| Formula | Space group | System | Functional | Remark | Result |
|---|---|---|---|---|---|
| NbRuCoAl | Pmmm | - | PET-OMat-S (machine-learned potential) | - | minimum optical phonon frequency ω_min at the Γ point (imaginary modes negative) 145.6 1/cm |
| SrNiIn | Pnma | - | MACE-MPA-0 (machine-learned potential) | - | minimum optical phonon frequency ω_min at the Γ point (imaginary modes negative) 56.20 1/cm |
| Zr4RuNi | P4/mmm | - | PET-OMat-S (machine-learned potential) | - | minimum optical phonon frequency ω_min at the Γ point (imaginary modes negative) 60.87 1/cm |
| Ti3Te2Se | R32 | - | optPBE-vdW | - | minimum optical phonon frequency ω_min at the Γ point (imaginary modes negative) 119.1 1/cm |
| B3AlN3As | Pmm2 | - | PET-OMat-S (machine-learned potential) | - | minimum optical phonon frequency ω_min at the Γ point (imaginary modes negative) 78.66 1/cm |
| ScHf3C2O2 | P3m1 | - | MACE-MPA-0 (machine-learned potential) | - | minimum optical phonon frequency ω_min at the Γ point (imaginary modes negative) 33.60 1/cm |
| GdBi2O4Cl | P4/mmm | ε_biax = -1% in the (001) plane | MACE-MPA-0 (machine-learned potential) | - | minimum optical phonon frequency ω_min at the Γ point (imaginary modes negative) 56.16 1/cm |
| Pd7Au2 | P-31m | - | EAM (force field) | - | minimum optical phonon frequency ω_min at the Γ point (imaginary modes negative) 61.61 1/cm |
| Co3PtNi2 | P3m1 | - | SevenNet-l3i5 (machine-learned potential) | - | minimum optical phonon frequency ω_min at the Γ point (imaginary modes negative) 48.17 1/cm |
| CaIr2In2 | P2_1/m | - | MACE-MPA-0 (machine-learned potential) | - | minimum optical phonon frequency ω_min at the Γ point (imaginary modes negative) 29.18 1/cm |
| Sr4BaS5 | I4/mmm | - | WC | - | minimum optical phonon frequency ω_min at the Γ point (imaginary modes negative) 46.33 1/cm |
| NbSi4C5 | R3m | - | MACE-MPA-0 (machine-learned potential) | - | minimum optical phonon frequency ω_min at the Γ point (imaginary modes negative) 87.82 1/cm |
| W3VS6Se2 | P3m1 | - | rVV10 | - | minimum optical phonon frequency ω_min at the Γ point (imaginary modes negative) 15.97 1/cm |
| YLuSc2O6 | P-3m1 | - | MACE-MPA-0 (machine-learned potential) | - | minimum optical phonon frequency ω_min at the Γ point (imaginary modes negative) 70.77 1/cm |
| Au3Cu3Sn2 | Pmmm | - | DFT-r2SCAN | - | minimum optical phonon frequency ω_min at the Γ point (imaginary modes negative) 28.14 1/cm |
| WMo4Ni | P3m1 | - | SevenNet-0 (machine-learned potential) | - | minimum optical phonon frequency ω_min at the Γ point (imaginary modes negative) -26.79 1/cm |
| Hf2Ni2Zn3 | C2/m | - | MACE-MPA-0 (machine-learned potential) | - | minimum optical phonon frequency ω_min at the Γ point (imaginary modes negative) 91.56 1/cm |
| CsScS2 | R-3m | - | MACE-MPA-0 (machine-learned potential) | - | minimum optical phonon frequency ω_min at the Γ point (imaginary modes negative) 72.17 1/cm |
| InSbS | C2/m | - | rev-vdW-DF2 | - | minimum optical phonon frequency ω_min at the Γ point (imaginary modes negative) 46.10 1/cm |
| Li2InICl2 | I-42m | - | DFT-PBEsol | - | minimum optical phonon frequency ω_min at the Γ point (imaginary modes negative) 11.54 1/cm; average high-frequency dielectric constant 4.213; long-wavelength refractive index n_∞ averaged over polarisation directions 2.053 |
| MoRu5Si4 | P4/mmm | - | DFT-PBEsol | - | minimum optical phonon frequency ω_min at the Γ point (imaginary modes negative) 55.68 1/cm |
| NaIBr2 | R-3m | - | PET-OMat-S (machine-learned potential) | - | minimum optical phonon frequency ω_min at the Γ point (imaginary modes negative) 49.42 1/cm |
| Ca2CoZnO2S2 | P3m1 | - | CHGNet 0.3.0 (machine-learned potential) | - | minimum optical phonon frequency ω_min at the Γ point (imaginary modes negative) 52.24 1/cm |
| Ba4Pd4Li3AuZn4 | R3m | - | PET-OMat-S (machine-learned potential) | - | minimum optical phonon frequency ω_min at the Γ point (imaginary modes negative) 46.95 1/cm |
| Ca2Ni3 | P-3m1 | - | DFT-PBEsol | - | minimum optical phonon frequency ω_min at the Γ point (imaginary modes negative) 84.06 1/cm |
| SrScIr2Ga2 | P-3m1 | - | DFT-HSE06 | - | minimum optical phonon frequency ω_min at the Γ point (imaginary modes negative) 86.45 1/cm |
| YGaGe | P63/mmc | - | DFT-HSE06 | - | minimum optical phonon frequency ω_min at the Γ point (imaginary modes negative) -68.94 1/cm |
| C4H8N10O8 | P-1 | - | HSE06+D3(BJ) | - | minimum optical phonon frequency ω_min at the Γ point (imaginary modes negative) 50.81 1/cm |
| Nb2Pd7 | C2/m | - | PET-OMat-S (machine-learned potential) | - | minimum optical phonon frequency ω_min at the Γ point (imaginary modes negative) -108.9 1/cm |
| In7Sn5 | Pmm2 | - | PET-MAD-S 1.6 (machine-learned potential) | doubtful: it relaxed to a cell whose proportions differ from the given one's by over 8% | minimum optical phonon frequency ω_min at the Γ point (imaginary modes negative) -34.18 1/cm |
| Fe2Mn | P-3m1 | - | MACE-MPA-0 (machine-learned potential) | - | minimum optical phonon frequency ω_min at the Γ point (imaginary modes negative) 124.0 1/cm |
| CuGaTi2Se6 | R3 | - | MACE-MPA-0 (machine-learned potential) | - | minimum optical phonon frequency ω_min at the Γ point (imaginary modes negative) 28.15 1/cm |